According to DFT-HSE06, AgCo4MnSe8 (F-43m) has a computed band gap of 0.0 eV.
According to SevenNet-l3i5 (machine-learned potential), cubic WNi7 (Fm-3m) ([111] axis strained uniaxially by +2.4%) has a volume of 11 Å³/atom.
At the MACE-MPA-0 (machine-learned potential) level, MoIr3Mn2 (C2/m) (remark: not the ground state; without LO-TO splitting) shows a highest zone-center phonon frequency of 207 cm-1.
At the DFT-r2SCAN level, tetragonal Ti2NbMn3 (P4/mmm) ([001] axis strained uniaxially by -0.75%) shows a mean transverse strain of 0.180 %.
At the HSE06+D3(BJ) level, SnSTe (P3m1) shows a computed band gap of 0.0 eV.
According to DFT-r2SCAN, Pd8SbP2 (C2/m) has a formation energy of -0.5 eV/atom.
According to DFT-PBEsol, tetragonal CaMn2P2 (I4/mmm) ((001)-plane biaxial strain: -1%) has an energy relative to the unstrained cell of 2.593 meV/atom and a mean in-plane stress, positive in tension of -2.651 GPa.
At the DD-RSH-CAM level, orthorhombic PbH3BrClF (Pnma) (2 GPa) shows a computed band gap of 5.2 eV.
According to r²SCAN+rVV10, Ca2Pd2TeSeO12 (C2) (remark: doubtful) has a hole mass (harmonic mean over directions) of 4.745 m_e.
At the DFT-HSE06 level, orthorhombic BaCa3S4 (Cmmm) shows an elastic Debye temperature of 376.5 K.
According to GFN1-xTB (tight binding), tetragonal ZrSi3C2Ge2 (P-4m2) (remark: doubtful: it relaxed to a cell whose proportions differ from the given one's by over 8%) has a volume of 16 Å³/atom.
At the DFT-r2SCAN level, orthorhombic V2CuSi (Ama2) shows a volume of 13 Å³/atom.